Simulation summary

Formula	Symmetry	Case	Functional	Remark	Result
diplatinum silicide (Pt2Si)	I4/mmm	pure shear stress on the (011) plane in the [11-1] direction	r²SCAN	-	energy increase ΔE relative to the unsheared crystal at 1.4% shear strain 0.6 meV/atom; energy increase ΔE relative to the unsheared crystal at 2.4% shear strain 2.0 meV/atom; energy increase ΔE relative to the unsheared crystal at 3% shear strain 3.0 meV/atom; energy increase ΔE relative to the unsheared crystal at 3.5% shear strain 4.2 meV/atom; energy increase ΔE relative to the unsheared crystal at 4.4% shear strain 6.5 meV/atom; energy increase ΔE relative to the unsheared crystal at 5.2% shear strain 9.4 meV/atom
elemental ruthenium (Ru)	P63/mmc	ordered P-for-Ru substitution (1 per 16 Ru sites), neutral Ru15P cell of symmetry Pm, in tension along [0001], other stresses relaxed	r²SCAN	run without spin, though a magnetic state lies lower at the highest stress; the cell distorts with no load, and only one orientation of that was followed	deformation energy ΔE at 1% strain in tension 1.8 meV/atom; deformation energy ΔE at 2.5% strain in tension 10.8 meV/atom; deformation energy ΔE at 5% strain in tension 41.6 meV/atom; deformation energy ΔE at 7.5% strain in tension 89.0 meV/atom; deformation energy ΔE at 8.8% strain in tension 117.5 meV/atom; deformation energy ΔE at 10% strain in tension 148.2 meV/atom
copper (Cu)	Fm-3m	ordered Au-for-Cu substitution (1 per 16 Cu sites), neutral Im-3m Cu15Au cell, [110] uniaxial tensile loading, all other stresses relaxed to zero	r²SCAN	-	deformation energy ΔE at 10% strain in tension 26.0 meV/atom
RuSi	Pm-3m	in shear on (110) along [001], other stresses relaxed	r²SCAN	past the first instability in r2SCAN	energy increase ΔE relative to the unsheared crystal at 14% shear strain 68.0 meV/atom; energy increase ΔE relative to the unsheared crystal at 17.5% shear strain 105.3 meV/atom; energy increase ΔE relative to the unsheared crystal at 21% shear strain 146.9 meV/atom; energy increase ΔE relative to the unsheared crystal at 24.5% shear strain 190.3 meV/atom; energy increase ΔE relative to the unsheared crystal at 28% shear strain 234.3 meV/atom; energy increase ΔE relative to the unsheared crystal at 31.5% shear strain 277.8 meV/atom
barium difluoride (BaF2)	Fm-3m	fluorite structure, (111)[11-2] shear, other stress components relaxed	r²SCAN	-	energy increase ΔE relative to the unsheared crystal at 21% shear strain 69.8 meV/atom; energy increase ΔE relative to the unsheared crystal at 24.5% shear strain 95.5 meV/atom
cadmium(II) sulfide (CdS)	F-43m	pure shear stress on the (111) plane in the [11-2] direction	r²SCAN	-	energy increase ΔE relative to the unsheared crystal at 42% shear strain 94.2 meV/atom; energy increase ΔE relative to the unsheared crystal at 43.5% shear strain 99.1 meV/atom; energy increase ΔE relative to the unsheared crystal at 45.5% shear strain 105.8 meV/atom; energy increase ΔE relative to the unsheared crystal at 49% shear strain 115.9 meV/atom
nickel monogermanide (NiGe)	Pnma	structure type MnP, b < a < c, shear plane (101), shear direction [010], all other σij = 0	r²SCAN	the structure may change to another form before the highest stress	energy increase ΔE relative to the unsheared crystal at 21% shear strain 102.1 meV/atom; energy increase ΔE relative to the unsheared crystal at 21.4% shear strain 104.0 meV/atom; energy increase ΔE relative to the unsheared crystal at 22.8% shear strain 106.0 meV/atom; energy increase ΔE relative to the unsheared crystal at 24.5% shear strain 118.8 meV/atom
IrAl3	P63/mmc	Na3As-type structure, in tension along [2-1-10], other stresses relaxed	r²SCAN	past the first instability in r2SCAN	deformation energy ΔE at 5% strain in tension 17.2 meV/atom; deformation energy ΔE at 7.5% strain in tension 40.5 meV/atom; deformation energy ΔE at 10% strain in tension 72.9 meV/atom; deformation energy ΔE at 12.5% strain in tension 112.5 meV/atom; deformation energy ΔE at 15% strain in tension 157.7 meV/atom; deformation energy ΔE at 17.5% strain in tension 206.6 meV/atom
gold dialuminide (AuAl2)	Fm-3m	fluorite structure, (111)[11-2] shear, other stress components relaxed	r²SCAN	-	energy increase ΔE relative to the unsheared crystal at 1.4% shear strain 0.4 meV/atom; energy increase ΔE relative to the unsheared crystal at 3.5% shear strain 2.5 meV/atom; energy increase ΔE relative to the unsheared crystal at 7% shear strain 10.7 meV/atom; energy increase ΔE relative to the unsheared crystal at 10.5% shear strain 25.3 meV/atom; energy increase ΔE relative to the unsheared crystal at 14% shear strain 46.7 meV/atom; energy increase ΔE relative to the unsheared crystal at 17.5% shear strain 75.3 meV/atom
titanium disilicide (TiSi2)	Cmcm	C49 structure, axes a < c < b, shear on (010) along [100], all other stresses relaxed	r²SCAN	-	energy increase ΔE relative to the unsheared crystal at 1.4% shear strain 1.0 meV/atom; energy increase ΔE relative to the unsheared crystal at 3.5% shear strain 6.5 meV/atom; energy increase ΔE relative to the unsheared crystal at 7% shear strain 25.6 meV/atom; energy increase ΔE relative to the unsheared crystal at 10.5% shear strain 56.1 meV/atom; energy increase ΔE relative to the unsheared crystal at 14% shear strain 96.1 meV/atom; energy increase ΔE relative to the unsheared crystal at 17.5% shear strain 143.1 meV/atom
hafnium disilicide (HfSi2)	Cmcm	C49, cell axes c < a < b, shear loading in the (100)[001] system with the other stress components held at zero	r²SCAN	past the first instability in r2SCAN	energy increase ΔE relative to the unsheared crystal at 14% shear strain 116.1 meV/atom; energy increase ΔE relative to the unsheared crystal at 17.5% shear strain 171.3 meV/atom; energy increase ΔE relative to the unsheared crystal at 21% shear strain 230.0 meV/atom; energy increase ΔE relative to the unsheared crystal at 24.5% shear strain 289.7 meV/atom; energy increase ΔE relative to the unsheared crystal at 28% shear strain 347.1 meV/atom
indium monoarsenide (InAs)	F-43m	pure shear stress on the (001) plane in the [100] direction	r²SCAN	past the peak, where the crystal may have given way	energy increase ΔE relative to the unsheared crystal at 31.5% shear strain 382.5 meV/atom
ZrN	Fm-3m	in hydrostatic tension	r²SCAN	past the first instability in r2SCAN	strain energy at 8% mean linear strain 440.9 meV/atom; strain energy at 10% mean linear strain 648.6 meV/atom; strain energy at 12% mean linear strain 880.2 meV/atom; strain energy at 14% mean linear strain 1130.1 meV/atom; strain energy at 16% mean linear strain 1393.7 meV/atom; strain energy at 18% mean linear strain 1666.9 meV/atom